Calculated properties

With rev-vdW-DF2, we obtain for the reaction Sc(Me-amd)3* → Sc(Me-amd)2* + Me-amd* on Al/Sc-terminated Al3Sc(111) (Me-amd: N,N'-dimethylacetamidinate) (remark: this method puts whole depositions too far uphill) an energy of reaction with all species adsorbed separately of -0.33 eV.
Calculations on the elementary step RuO(CHD)* → RuO* + CHD* over Ru(10$\bar{1}$1) (chd: 1,3-cyclohexadiene) with optB88-vdW//rev-vdW-DF2 (remark: this method puts whole depositions too far uphill) yield an energy of reaction with all species adsorbed separately of -0.06 eV.
Calculations on the reaction Si(CH3)(N(CH3)2)* → SiN(CH3)2* + CH3* on Mo(110) with RPBE//rev-vdW-DF2 (remark: not checked against measurements) yield an energy of reaction with all species adsorbed separately of -0.43 eV.
Calculations on the dissociation of SiI$_{3}$OCH(CH$_{2}$N(CH$_{3}$)$_{2}$)(CH$_{3}$)* into SiI$_{2}$OCH(CH$_{2}$N(CH$_{3}$)$_{2}$)(CH$_{3}$)* and I* on Ni/Si-terminated NiSi(111) with rev-vdW-DF2 (remark: not checked against measurements) yield an energy of reaction with all species adsorbed separately of -1.52 eV.
Calculations on breakdown of Hf(NH$_{2}$)Cl$_{2}$ already adsorbed on Hf/N-terminated HfN(100) into HfCl$_{2}$* and NH$_{2}$* with optB88-vdW//rev-vdW-DF2 (remark: this method puts whole depositions too far uphill; the program warned about an electronic state) yield an energy of reaction with all species adsorbed separately of 0.41 eV.
Calculations on the reaction [C4H9O3P]H* + HfCl4 → [C4H9O3P]HfCl3* + HCl at a full inhibitor layer of butylphosphonic acid (bound by BuPO3H2 + OH* → PC4H10O3* + H2O; 0.7 per nm²) on methylated amorphous SiO2 (a model of SiOCH), with 2.8 Si-CH3 and 1.4 OH per nm² (1.45 nm² cell) with optB88-vdW//r2SCAN+rVV10 (remark: not checked against measurements; a chelated product may be lower; one patch of a glass that a learned potential made; the slab may have a lower form) yield a reaction energy from the separated reactants to the separated products of -0.41 eV.
With r2SCAN+rVV10, we obtain for the reaction Si-O + HF → Si-F + H-O of one molecule with one Si-O bond in glassy MgSiO$_{3}$ (lowest among the bonds of this kind examined) (remark: this method missed its lab check on reaction energies; a learned potential made the glass; the search is unsure in glasses with a metal) a ΔE$_{rxn}$ (vs. free molecule + empty glass, negative = favourable) of -1.26 eV.
Calculations on the H-transfer step from adsorbed CH$_{3}$C(CH)OH to the Cu(111) surface, CH$_{3}$C(CH)OH* → CH$_{2}$C(CH)OH* + H* with rev-vdW-DF2 (remark: not checked against measurements) yield an energy of reaction with all species adsorbed separately of 0.63 eV.
Calculations on WO* → W* + O* on Si-terminated tetragonal WSi$_{2}$(112) with r2SCAN+rVV10//rev-vdW-DF2 (remark: this method puts whole depositions too far uphill; the surface itself rearranges) yield an energy of reaction with all species adsorbed separately of 0.82 eV.
Calculations on the reaction CH3NH* → CH3* + NH* on N-terminated ε-TaN(10-11) with r2SCAN+rVV10//rev-vdW-DF2 (remark: not checked against measurements) yield an energy of reaction with all species adsorbed separately of -1.06 eV.
With HSE06-D3(BJ)//r2SCAN+rVV10 with a CCSD(T) cluster correction, we obtain for the reaction SiH3* + H* → SiH2* + H2(g) (elimination from an adsorbed fragment; the group's H leaves with the other site's H) at two neighbouring top atoms (C-SiH3 and C-H) on otherwise H-covered 4H-SiC(000-1) (0.98 nm² cell) (remark: not checked against measurements) a reaction energy ΔE with the products at infinite separation of 2.07 eV, a reaction energy (to the adsorbed products, before desorption) of 2.00 eV and a desorption energy E$_{des}$ of the gaseous product of 0.07 eV.
With optB88-vdW//r2SCAN+rVV10, we obtain for the reaction Mo(CO)6 → Mo(CO)5* + CO at a full inhibitor layer of iodoethane (bound by EtI + H* → C2H5* + HI; 4.5 per nm²), less one molecule per cell, on amorphous Al$_{2}$O$_{3}$ film surface with an areal OH density of 7.2/nm² (1.11 nm² supercell) (remark: not checked against measurements; one patch of a glass that a learned potential made; the separated products may be too high; the slab has a lower form) a reaction energy from the separated reactants to the separated products of 0.41 eV.
With optB88-vdW//rev-vdW-DF2, we obtain for the reaction SiHOC(CH3)(CHC(CH3)(O))* → SiOC(CH3)(CHC(CH3)(O))* + H* on Ir(211) (remark: not checked against measurements) an energy of reaction with all species adsorbed separately of -0.95 eV.
With RPBE//r2SCAN+rVV10, we obtain for the reaction SiH3(NSi2H6) → SiH3* + NSi2H6* on clean (100) surface of TiN (1.16 nm² supercell) (remark: not checked against measurements; the product isn't quite the equation's) a reaction energy to the adsorbed products, relative to the separated reactants of 0.19 eV.
With HSE06-D3(BJ)//r2SCAN+rVV10, we obtain for the reaction O-H* + HfI4 → O-HfI3* + HI at a full inhibitor layer of butylphosphonic acid (bound by BuPO3H2 + OH* → PC4H10O3* + H2O; 3.3 per nm²) on amorphous HfO$_{2}$ film surface with an areal OH density of 6.7/nm² (1.19 nm² supercell) (remark: not checked against measurements; one patch of a glass that a learned potential made) a reaction energy from the separated reactants to the separated products of -0.98 eV.
Calculations on the reaction acac* → CH3CCHC(CH3)O* + O* on Al-terminated RuAl(100) (acac: acetylacetonate) with RPBE//rev-vdW-DF2 (remark: not checked against measurements) yield an energy of reaction with all species adsorbed separately of -0.19 eV.
With rev-vdW-DF2, we obtain for CHCHCHC* → CCHCHC* + H* on the Si-terminated C54-TiSi$_{2}$(111) surface (remark: not checked against measurements; the surface itself rearranges) an energy of reaction with all species adsorbed separately of 0.30 eV.
With rev-vdW-DF2, we obtain for the reaction Hdmap* → dmap* + H* on Ni-terminated δ-Ni2Si(100) (axes b < a < c) (Hdmap: 1-dimethylamino-2-propanol, dmap: 1-dimethylamino-2-propoxide) (remark: not checked against measurements) an energy of reaction with all species adsorbed separately of -0.39 eV.
With rev-vdW-DF2, we obtain for the reaction CCHCHCHC* → CHCHCHC* + C* on Si-terminated ZrSi2(021) (axes c < a < b) (remark: not checked against measurements) an energy of reaction with all species adsorbed separately of -0.61 eV.
With optB88-vdW//r2SCAN+rVV10, we obtain for the reaction O-H* + Ru(cymene)(chd) → O-Ru(chd)(cymene·H)* (Ru(cymene)(chd) = (1,3-cyclohexadiene)(p-cymene)ruthenium) on native oxide of tungsten, modeled as amorphous WO$_{3}$ with 4.1 OH per nm² (1.46 nm² supercell) (remark: not checked against measurements; one patch of a glass that a learned potential made) a reaction energy to the adsorbed products, relative to the separated reactants of -1.53 eV.
With RPBE//rev-vdW-DF2, we obtain for the reaction Al(CH3)2Cl2* + CoCl* → Al(CH3)Cl2* + Co(CH3)Cl* on Al/Co-terminated CoAl(110) (remark: this method puts whole depositions too far uphill; a bond is so stretched that an adsorbate may be little more than its pieces; a pose with a barely broken bond is lower; the program warned about an electronic state) an energy of reaction with all species adsorbed separately of 0.57 eV.
Calculations on the reaction Si-O + H2O → Si-OH + H-O of one molecule with one Si-O bond in glassy CaMgSi$_{2}$O$_{6}$ (lowest among the bonds of this kind examined) with PBE0-D3(BJ) on r2SCAN+rVV10 geometries (remark: the same calculation in r2SCAN+rVV10 missed its lab check on reaction energies; a learned potential made the glass; the search is unsure in glasses with a metal) yield a ΔE$_{rxn}$ (vs. free molecule + empty glass, negative = favourable) of -1.01 eV.
Calculations on the elementary step W(CH$_{3}$)$_{3}$(CH)* + * → W(CH$_{3}$)$_{3}$* + CH* on W(110) with optB88-vdW//rev-vdW-DF2 (remark: this method puts whole depositions too far uphill) yield an energy of reaction with all species adsorbed separately of -0.32 eV.
Calculations on the etch step *NbOCl2 + *Cl → NbOCl3(g) (the Nb is an adatom, and takes Cl from the terrace) on Nb(110) with its terrace covered by 3.3 Cl per nm² (1.23 nm² surface cell) with rev-vdW-DF2//r2SCAN+rVV10 (remark: not checked against measurements; the initial surface has a lower form) yield an overall reaction energy to the desorbed products of 4.54 eV, a reaction energy excluding product desorption of 0.22 eV and a ΔE$_{rxn}$ with the product adsorbed in its lowest-energy form found of -0.22 eV.
With rev-vdW-DF2, we obtain for TiI₄(a) + Al(a) → TiI₃(a) + AlI(a) on Al₃Ti(110) (Al-terminated) (remark: this method puts whole depositions too far uphill) an energy of reaction with all species adsorbed separately of -0.24 eV.
With RPBE//rev-vdW-DF2, we obtain for SiI(ads) → I(ads) + Si(ads) on IrSi(011) (Si termination, cell axes b < a < c) (remark: not checked against measurements; an adsorbate has partly split) an energy of reaction with all species adsorbed separately of -0.33 eV.
Calculations on the reaction HCO* → CH* + O* on Co(0001) with RPBE//rev-vdW-DF2 (remark: not checked against measurements) yield an energy of reaction with all species adsorbed separately of -0.67 eV.
With rev-vdW-DF2, we obtain for the reaction Ni(EtCp)* → Ni(cyclo[C(CHCH3)CHCHCHCH])* + H* on Ni(111) (remark: this method puts whole depositions too far uphill) an energy of reaction with all species adsorbed separately of -0.07 eV.
Calculations on the etch step (*Si)2(*SiCl)Si• + HCl(g) → (*Si)2(*SiCl)SiCl + H(g) (the dangling bond taking Cl from HCl) on chlorine-passivated Si(100)-2×1 surface with one chlorine atom on each dimer atom (1.18 nm² surface cell) with rev-vdW-DF2//r2SCAN+rVV10 (remark: not checked against measurements) yield a reaction energy from separated reactants to separated products of 0.47 eV.
Calculations on the elementary step cyclo[CCH(O)CHCHCHCH]* → cyclo[CCCH(O)CHCHCH]* + H* on the Rh(211) surface with optB88-vdW//rev-vdW-DF2 (remark: not checked against measurements) yield an energy of reaction with all species adsorbed separately of -0.03 eV.
With optB88-vdW//rev-vdW-DF2, we obtain for breakdown of IrCl(CO)$_{2}$ already adsorbed on Al/Ir-terminated IrAl(110) into IrCl(CO)* and CO* (remark: this method puts whole depositions too far uphill) an energy of reaction with all species adsorbed separately of -0.72 eV.
Calculations on the reaction MoOCl4* + H* → MoOCl3* + HCl* on Si-terminated Mo3Si(110) with RPBE//rev-vdW-DF2 (remark: this method puts whole depositions too far uphill) yield an energy of reaction with all species adsorbed separately of 0.53 eV.